Simulation summary

bare Ru(0001), H2O adsorbed on a full inhibitor layer of trimethylamine (bound by NMe3 → C3H8N* + ½ H2; 3.2 per nm²), 1.57 nm² cell
functional: transition-state theory on optB88-vdW//r²SCAN+rVV10
remark: r2SCAN+rVV10 missed its lab check on layers' densities and losses; includes a rearrangement of the surface
Arrhenius activation energy of molecular desorption (250 °C): 0.45 eV
log10 of the rate constant of molecular desorption in s⁻¹ (150 °C): 9.5
log10 of the rate constant of molecular desorption in s⁻¹ (250 °C): 10.5
log10 of the rate constant of molecular desorption in s⁻¹ (350 °C): 11.2
log10 of the rate constant of molecular desorption in s⁻¹ (450 °C): 11.7

bare TiN(100), reaction LaCp3 → La(C5H5)2* + C5H5* (LaCp3 = tris(cyclopentadienyl)lanthanum) at a full inhibitor layer of aniline (bound by aniline → C6H6N* + ½ H2; 4.5 per nm²), less one molecule per cell,, 1.78 nm² cell, gas at 10 Pa
functional: transition-state theory on rev-vdW-DF2//r²SCAN+rVV10
remark: not checked against measurements; from a constrained structure, not a true saddle; its electronic state is in doubt; the inhibitors move aside, over an unknown barrier; with estimated vibrations
log10 of the rate constant of the reaction from the adsorbed state in s⁻¹ (250 °C): -39.1

bare Cu(111), reaction Ru(EtCp)(dmpd) → C14H19Ru* + H* (by C-H scission; Ru(EtCp)(dmpd) = (2,4-dimethylpentadienyl)(ethylcyclopentadienyl)ruthenium) at a full inhibitor layer of 3-hexyne (bound by hexyne → C6H9* + ½ H2; 2.7 per nm²), 1.48 nm² cell
functional: optB88-vdW//r²SCAN+rVV10
remark: not checked against measurements; an unconfirmed saddle; the inhibitors move aside, over an unknown barrier
transition-state energy (relative to the separated reactants): 1.11 eV
activation barrier (from the adsorbed state): 1.94 eV
shift of the transition-state energy by the inhibitor (inhibited less uninhibited surface, each at its best site): 0.92 eV

amorphous HfO$_2$ surface with an OH density of 6.7 nm⁻², reaction O-H* + Si3H8 → O-SiH(SiH3)2* + H2, 1.19 nm² supercell
functional: optB88-vdW//r²SCAN+rVV10
remark: r2SCAN+rVV10 missed its lab check on barriers; one patch of a glass that a learned potential made
activation barrier (from the adsorbed state): 1.08 eV
transition-state energy (relative to the separated reactants): 0.20 eV

bare tungsten(110), reaction [C2H3O2]* + Hf(MeCp)2Me2 → Me* + [C2H3O2]Hf(MeCp)2Me* (Hf(MeCp)2Me2 = dimethylbis(methylcyclopentadienyl)hafnium) at a full inhibitor layer of acetic acid (bound by AcOH → C2H3O2* + ½ H2; 7.4 per nm²), less one molecule per cell,, 1.48 nm² supercell
functional: optB88-vdW//r²SCAN+rVV10
remark: not checked against measurements; from a constrained structure, not a true saddle
transition-state energy (relative to the separated reactants): 3.86 eV

bare Pt(111), reaction Ru(acac)3 → Ru(acac)2* + acac* (Ru(acac)3 = tris(acetylacetonato)ruthenium), 1.67 nm² cell
functional: rev-vdW-DF2//r²SCAN+rVV10
remark: r2SCAN+rVV10 missed its lab check on barriers; a higher saddle may lie on the way; its electronic state is in doubt; the adsorbed molecule has a nearly broken bond; the saddle may be that of another motion
activation barrier (from the adsorbed state): 0.89 eV

amorphous SiO$_2$ surface with an OH density of 4.1 nm⁻², bis(ethylcyclopentadienyl)ruthenium adsorbed on a full inhibitor layer of (tert-butyl)(dimethylamino)dimethylsilane (bound by SiMe2(tBu)(NMe2) + H* → SiC6H15* + C2H7N; 2.1 per nm²), less one molecule per cell,, 1.45 nm² supercell
functional: transition-state theory on optB88-vdW//r²SCAN+rVV10
remark: not checked against measurements; one patch of a glass that a learned potential made; the slab has a lower form; with estimated vibrations
Arrhenius activation energy of molecular desorption (250 °C): 1.14 eV
log10 of the rate constant of molecular desorption in s⁻¹ (150 °C): 4.7
log10 of the rate constant of molecular desorption in s⁻¹ (250 °C): 7.3
log10 of the rate constant of molecular desorption in s⁻¹ (350 °C): 9.0

amorphous RuO$_2$ film on Ru(0001) bearing 3.8 OH/nm² (model of the native oxide on Ru), reaction C3H9OSi* + H2O → C3H10OSi + OH* at a full inhibitor layer of (dimethylamino)trimethylsilane (bound by SiMe3(NMe2) + H* → SiC3H9* + C2H7N; 2.5 per nm²), surface cell area 1.57 nm², p = 10 Pa
functional: transition-state theory on r²SCAN+rVV10
remark: this method missed its lab check on layers' densities and losses; a higher saddle may lie on the way; a structure isn't fully relaxed; its electronic state is in doubt; one patch of a glass that a learned potential made; the loss may only thin the layer
log10 of the net rate per site in s⁻¹, ignoring competing reactions (150 °C): -2.7
log10 of the net rate per site in s⁻¹, ignoring competing reactions (250 °C): -2.2
log10 of the net rate per site in s⁻¹, ignoring competing reactions (350 °C): -1.8
log10 of the net rate per site in s⁻¹, ignoring competing reactions (450 °C): -1.5

bare rhodium(111), reaction MoOCl4 → MoCl4* + O*, surface cell area 0.99 nm², p = 10 Pa
functional: transition-state theory on optB88-vdW//r²SCAN+rVV10
remark: r2SCAN+rVV10 missed its lab check on sticking probabilities; a lower path may exist; a lower, reacted state exists; its electronic state is in doubt; r2SCAN+rVV10's magnetism here may be an artefact; with estimated vibrations
log10 of the rate constant of the reaction from the adsorbed state in s⁻¹ (250 °C): 4.2

wurtzite CoO(0001) with 5.7 bridging OH per nm² (a model of cobalt's native oxide), carrying the product of Mo(CO)6 → Mo(CO)5* + CO, reaction Mo(CO)5* + H2 → Mo(CO)4(H2)* + CO, surface cell area 1.40 nm², p = 10 Pa
functional: transition-state theory on r²SCAN+rVV10
remark: not checked against measurements
Arrhenius activation energy of desorption of the gaseous product (250 °C): 0.70 eV
log10 of the prefactor of desorption of the gaseous product in s⁻¹ (250 °C): 16.1
log10 of the rate constant of desorption of the gaseous product in s⁻¹ (250 °C): 9.4

bare cubic TaN(100), distorted, reaction Hf(NMe2)4 → Hf(NMe2)3* + NMe2* (Hf(NMe2)4 = tetrakis(dimethylamido)hafnium) at a full inhibitor layer of aniline (bound by aniline → C6H6N* + ½ H2; 3.9 per nm²), less one molecule per cell,, 1.54 nm² cell, gas at 10 Pa
functional: transition-state theory on rev-vdW-DF2//r²SCAN+rVV10
remark: not checked against measurements; a structure isn't fully relaxed; an upper limit; from a constrained structure, not a true saddle; its electronic state is in doubt; the final products' energy is unknown; the ideal slab's distortion is peculiar to this cell; the true top may be higher; with estimated vibrations
log10 of the net rate per site in s⁻¹, ignoring competing reactions (150 °C): -37.7
log10 of the net rate per site in s⁻¹, ignoring competing reactions (250 °C): -31.8
log10 of the net rate per site in s⁻¹, ignoring competing reactions (350 °C): -27.8

Mo native oxide, modeled as a-MoO$_3$ with 4.1 OH/nm², reaction [C5H5N]* + Ru(tmm)(CO)3 → [C5H5N]Ru(tmm)(CO)2* + CO (Ru(tmm)(CO)3 = tricarbonyl(trimethylenemethane)ruthenium) at a full inhibitor layer of pyridine (bound by pyridine → C5H4N* + H*; 2.0 per nm²), less one molecule per cell,, 1.46 nm² supercell
functional: r²SCAN+rVV10
remark: not checked against measurements; one patch of a glass that a learned potential made
reaction energy (from the separated reactants to the adsorbed products): 1.26 eV